Computed values

We ran RPBE on a Ga dangling bond (backed by three N) near the interface of Si3N4 on the polar faces of Al0.25Ga0.75N (0.6 Å into the Al0.25Ga0.75N from interface 1, the metal face, (0001), of Al0.25Ga0.75N against Si3N4, total charge 0, reaction: among the atoms of Ga• + HF, a step that breaks Al-H and N-H and forms H-H) (remark: one path at one site in one model; a carrier stays in the bands, so the reacting atoms have another charge; not checked against measurements) and found that its total-energy change from separated reactants to separated products is 0.26 eV.
When a dangling bond on an In atom bonded to two P and one O, close to the interface of In-terminated InP(001) with Al2O3 (0.4 Å into the InP from interface 2, the lower cation-terminated (001) face of InP against Al2O3, total charge 0, reaction: among the atoms of In• + HF, a step that breaks In-O, In-O, Al-O and O-H and forms In-O, In-O, In-O and O-H) is calculated with RPBE (remark: one path at one site in one model; not checked against measurements), the total-energy change from separated reactants to separated products is 1.23 eV.
When an N dangling bond (backed by two Si) near the interface of Si3N4 on the polar faces of GaN (1.8 Å into the amorphous Si3N4 from interface 2, the N face, (000-1), of GaN against Si3N4, total charge 0, reaction: among the atoms of N• + H2, a step that breaks N-H and N-H and forms N-H) is calculated with r²SCAN (remark: one path at one site in one model; not checked against measurements), the total-energy change from separated reactants to separated products is 0.01 eV.
We ran LC-ωPBE on dangling bond on a silicon atom with two Si and one O nearest neighbors, in the vicinity of the SiO2/Si(001) interface (1.2 Å into the Si from interface 1, total charge 0, reaction: Si• + HCl → Si-Cl + H) (remark: one path at one site in one model; the released atom ends up bonded, not free; an end point may not be fully relaxed; not checked against measurements) and found that its total-energy change from separated reactants to separated products is 0.14 eV.
When a Si dangling bond (backed by one Ge, one O and one Si) near the interface of HfO2/SiO2 on Si0.75Ge0.25(001) strained to Si (0.6 Å into the Si0.75Ge0.25 from interface 1, the upper (001) face of Si0.75Ge0.25 against SiO2, total charge 0, reaction: Si• + HCl → Si-Cl + H) is calculated with r²SCAN+rVV10 (remark: one path at one site in one model; the released atom ends up bonded, not free; an end point may not be fully relaxed; not checked against measurements), the total-energy change from separated reactants to separated products is 0.42 eV.
We ran r²SCAN on an unsaturated As bond with As, Ga and In back-bonds, one each, near the interface of Al2O3 on As-terminated In0.5Ga0.5As(001) (1.4 Å into the In0.5Ga0.5As from interface 2, the lower As-terminated (001) face of In0.5Ga0.5As against Al2O3, total charge 0, reaction: As• + H2 → As-H + H) (remark: one path at one site in one model; the released atom ends up bonded, not free; not checked against measurements) and found that its total-energy change from separated reactants to separated products is 1.70 eV.
We ran HSE06 on a Ga dangling bond with two As and one O back-bond near the Al2O3/Ga-terminated GaAs(001) interface (0.5 Å into the GaAs from interface 2, the lower cation-terminated (001) face of GaAs against Al2O3, total charge 0, reaction: among the atoms of Ga• + HCl, a step that breaks Ga-As, O-Al, O-Al and O-H and forms Ga-H, Al-O and O-Al) (remark: one path at one site in one model; an end point may not be fully relaxed; may include a change elsewhere in the stack; not checked against measurements) and found that its total-energy change from separated reactants to separated products is 0.92 eV.
We ran r²SCAN on a Si dangling bond (backed by three Si, a centre of the Pb family) near the interface of Si2N2O on (001) silicon (0.8 Å into the Si from interface 1, total charge 0, reaction: Si• + H2 → Si-H + H) (remark: one path at one site in one model; the released atom ends up bonded, not free; an end point may not be fully relaxed; the same calculation in HSE06 missed its lab check) and found that its total-energy change from separated reactants to separated products is 1.42 eV.
When a silicon dangling bond back-bonded to three oxygen atoms near the interface of SiO2 with Si0.75Ge0.25(110) coherently strained to Si (4.3 Å into the amorphous SiO2 from interface 2, total charge 0, reaction: Si• + H2 → Si-H + H) is calculated with RPBE (remark: one path at one site in one model; the same calculation in HSE06 missed its lab check), the total-energy change from separated reactants to separated products is 0.53 eV.